Calculated properties

TiV4S8 (P63/mmc) by DFT-r2SCAN => elastic constant C11 169 GPa, elastic constant C12 24.5 GPa, elastic constant C13 29.7 GPa, elastic constant C33 117 GPa, elastic constant C44 55.6 GPa